Within GGA-PBE, Ga2AlPAs2 [P3m1] is found to have an elastic stiffness coefficient c13 of 31.23 GPa, an elastic stiffness coefficient c33 of 142.0 GPa and an elastic stiffness coefficient c44 of 38.22 GPa.

Within PBE+D3(BJ), ordered In0.75Ga0.25Se0.5S0.5 [P3m1] is found to have an elastic stiffness coefficient c13 of 12.47 GPa, an elastic stiffness coefficient c33 of 40.01 GPa, an elastic stiffness coefficient c44 of 9.42 GPa and a Poisson's ratio (Voigt–Reuss–Hill average) of 0.269.

HfZrCN [P3m1] was studied in GGA-PBE, where its elastic stiffness coefficient c13 equals 94.70 GPa, its elastic stiffness coefficient c33 equals 528.0 GPa, its elastic stiffness coefficient c44 equals 111.1 GPa, its Poisson's ratio (Voigt–Reuss–Hill average) equals 0.245, its polycrystalline P-wave velocity equals 6.569 km s⁻¹ and its isotropic aggregate V_S equals 3.816 km s⁻¹.

Within GGA-PBEsol, Ga2AlP2As [P3m1] is found to have an elastic stiffness coefficient c13 of 39.68 GPa, an elastic stiffness coefficient c33 of 162.3 GPa and an elastic stiffness coefficient c44 of 41.53 GPa.

Within GGA-PBEsol, YLuSc2O6 [R3] is found to have an elastic stiffness coefficient c13 of 66.05 GPa, an elastic stiffness coefficient c33 of 181.7 GPa, an elastic stiffness coefficient c44 of 61.36 GPa, a Poisson's ratio (Voigt–Reuss–Hill average) of 0.264, a polycrystalline P-wave velocity of 6.482 km s⁻¹ and an isotropic aggregate V_S of 3.671 km s⁻¹.

Na3PSe4 [P-421c] was studied in GGA-PBE, where its elastic stiffness coefficient c13 equals 13.63 GPa, its elastic stiffness coefficient c33 equals 32.51 GPa and its elastic stiffness coefficient c44 equals 5.60 GPa.

Li2PdH4 [I4/mmm] was studied in LDA, where its elastic stiffness coefficient c13 equals 10.53 GPa, its elastic stiffness coefficient c33 equals 74.38 GPa, its elastic stiffness coefficient c44 equals 4.95 GPa and its Poisson's ratio (Voigt–Reuss–Hill average) equals 0.329.

ordered Sn0.2Si0.8C [R3m] was studied in GFN1-xTB (tight binding), where its elastic stiffness coefficient c13 equals 81.39 GPa, its elastic stiffness coefficient c33 equals 421.1 GPa and its elastic stiffness coefficient c44 equals 92.97 GPa.